Computed values

1. Ge7Si in Cmm2, +1% biaxial strain in the (001) plane: r2SCAN strain energy per atom 2.300 meV atom⁻¹, average of the two in-plane principal stresses (tension taken as positive) 1.769 GPa
2. Mg2AuAg intermetallic in Fm-3m, no. 225, +3% biaxial strain in the (111) plane, other dimensions held: EAM (force field) strain energy per atom 20.39 meV atom⁻¹, average of the two in-plane principal stresses (tension taken as positive) 5.146 GPa
3. Sr2HfTiO6 in I4/m, -1.5% biaxial strain in the (001) plane, other dimensions held: PBEsol strain energy per atom 7.505 meV atom⁻¹, average of the two in-plane principal stresses (tension taken as positive) -6.194 GPa
4. LiInO2 in I41/amd, +2.4% biaxial strain in the (001) plane: PBEsol strain energy per atom 7.864 meV atom⁻¹, average of the two in-plane principal stresses (tension taken as positive) 4.812 GPa
5. rock-salt InN in Fm-3m, +0.75% uniaxial strain along [001]: GFN1-xTB (tight binding) strain energy per atom 0.762 meV atom⁻¹, σ (uniaxial, tension positive) 2.062 GPa
6. Li3OCl in Pm-3m, no. 221, +2.25% biaxial strain in the (111) plane, other dimensions held: PBE strain energy per atom 5.025 meV atom⁻¹, average of the two in-plane principal stresses (tension taken as positive) 2.836 GPa
7. fergusonite YNbO4 in C2/c, +1.5% uniaxial strain along [001]: SevenNet-0 (machine-learned potential) strain energy per atom 1.375 meV atom⁻¹, σ (uniaxial, tension positive) 2.109 GPa
8. α-AlF3 in R-3c, +2% biaxial strain in the (0001) plane: PBEsol strain energy per atom 1.460 meV atom⁻¹
9. tantalum tungsten nitride (Ta4WN5) in P-6m2, no. 187, +2% uniaxial strain along [0001], other dimensions held: PET-OMat-S (machine-learned potential) strain energy per atom 8.855 meV atom⁻¹, σ (uniaxial, tension positive) 12.70 GPa
10. BaMg2Pb2 intermetallic in P4/nmm, no. 129, +1.5% biaxial strain in the (001) plane, other dimensions held: PBEsol strain energy per atom 2.971 meV atom⁻¹, average of the two in-plane principal stresses (tension taken as positive) 1.116 GPa
11. vanadium tantalum carbide (VTaC2) in P-6, no. 174, +1.2% biaxial strain in the (11-20) plane: MACE-MPA-0 (machine-learned potential) strain energy per atom 2.154 meV atom⁻¹, average of the two in-plane principal stresses (tension taken as positive) 2.451 GPa
12. TaNbCo4 intermetallic in R-3m, no. 166, +4.5% biaxial strain in the (0001) plane, other dimensions held: MACE-MPA-0 (machine-learned potential) strain energy per atom 74.64 meV atom⁻¹, average of the two in-plane principal stresses (tension taken as positive) 18.75 GPa
13. cesium tantalum oxide (Cs3TaO8) in I-42m, no. 121, +3% biaxial strain in the (110) plane, other dimensions held: r2SCAN strain energy per atom 4.956 meV atom⁻¹, average of the two in-plane principal stresses (tension taken as positive) 1.577 GPa
14. Ta2MoOs in Fm-3m, +3% biaxial strain in the (001) plane, other dimensions held: SevenNet-l3i5 (machine-learned potential) strain energy per atom 45.72 meV atom⁻¹, average of the two in-plane principal stresses (tension taken as positive) 13.91 GPa
15. Th2S3-type Ti2O3 in Pnma, no. 62, +2% biaxial strain in the (001) plane: PBE strain energy per atom 9.907 meV atom⁻¹, average of the two in-plane principal stresses (tension taken as positive) 8.658 GPa
16. polar orthorhombic ZrO2, +1.5% uniaxial strain along [001]: rigid-ion Morse (force field) strain energy per atom 3.413 meV atom⁻¹, σ (uniaxial, tension positive) 6.391 GPa
17. lithium beryllium phosphide (LiBeP) in P4/nmm, no. 129, +1.5% biaxial strain in the (001) plane: PBEsol strain energy per atom 2.978 meV atom⁻¹, average of the two in-plane principal stresses (tension taken as positive) 2.456 GPa
18. tantalum niobium carbide (TaNb3C4) in Pmmm, no. 47, -1.5% uniaxial strain along [001]: MACE-MPA-0 (machine-learned potential) strain energy per atom 3.588 meV atom⁻¹, σ (uniaxial, tension positive) -6.777 GPa
19. MnSnBi intermetallic in Fmmm, no. 69, -0.75% biaxial strain in the (010) plane: MACE-MPA-0 (machine-learned potential) strain energy per atom 0.841 meV atom⁻¹, average of the two in-plane principal stresses (tension taken as positive) -0.810 GPa
20. Ga2AlPAs2 in P3m1, -1.2% uniaxial strain along [0001]: MACE-MPA-0 (machine-learned potential) strain energy per atom 1.271 meV atom⁻¹, σ (uniaxial, tension positive) -1.503 GPa
21. MgAl3 in Cmmm, -3% biaxial strain in the (001) plane: MACE-MPA-0 (machine-learned potential) strain energy per atom 11.34 meV atom⁻¹, average of the two in-plane principal stresses (tension taken as positive) -3.320 GPa
22. zinc selenide (ZnSe), -2.25% biaxial strain in the (110) plane: rSCAN strain energy per atom 9.141 meV atom⁻¹, average of the two in-plane principal stresses (tension taken as positive) -2.949 GPa
23. Ti2TaNi2Al11 intermetallic in P4mm, no. 99, +1% biaxial strain in the (100) plane: PET-OMat-S (machine-learned potential) strain energy per atom 1.884 meV atom⁻¹, average of the two in-plane principal stresses (tension taken as positive) 1.976 GPa
24. O'3-NaNiO2, -3.6% biaxial strain in the (001) plane, other dimensions held: SevenNet-l3i5 (machine-learned potential) strain energy per atom 20.06 meV atom⁻¹, average of the two in-plane principal stresses (tension taken as positive) -9.366 GPa
25. indium gallium aluminum antimonide (InGa5AlSb7) in R3m, no. 160, +0.8% biaxial strain in the (10-10) plane: PET-MAD-S 1.6 (machine-learned potential) strain energy per atom 1.146 meV atom⁻¹, average of the two in-plane principal stresses (tension taken as positive) 0.754 GPa
26. Bi3SbSeTe5 in Cm, no. 8, +1% biaxial strain in the (100) plane: PBE+D3 strain energy per atom 1.450 meV atom⁻¹, average of the two in-plane principal stresses (tension taken as positive) 0.697 GPa
27. beta-CrPO4, -3% biaxial strain in the (001) plane: MACE-MPA-0 (machine-learned potential) (remark: not the ground state) strain energy per atom 18.70 meV atom⁻¹, average of the two in-plane principal stresses (tension taken as positive) -9.535 GPa
28. Al2SeS in Pmn2_1, no. 31, -1.6% uniaxial strain along [100]: PET-OMat-S (machine-learned potential) strain energy per atom 1.732 meV atom⁻¹, σ (uniaxial, tension positive) -1.354 GPa
29. Sc2InN3 in C2/m, +0.75% uniaxial strain along [001]: PBEsol strain energy per atom 0.600 meV atom⁻¹, σ (uniaxial, tension positive) 2.365 GPa
30. Al4AsP3 in P-43m, no. 215, +0.75% biaxial strain in the (111) plane: PBE strain energy per atom 1.268 meV atom⁻¹, average of the two in-plane principal stresses (tension taken as positive) 1.289 GPa
31. Ge5Si7 in P3m1, -1.5% biaxial strain in the (10-10) plane: Tersoff (force field) strain energy per atom 5.631 meV atom⁻¹, average of the two in-plane principal stresses (tension taken as positive) -2.909 GPa
32. Janus SnSSe, +2.4% biaxial strain in the (0001) plane: SevenNet-0+D3(BJ) (machine-learned potential) strain energy per atom 8.713 meV atom⁻¹, average of the two in-plane principal stresses (tension taken as positive) 2.431 GPa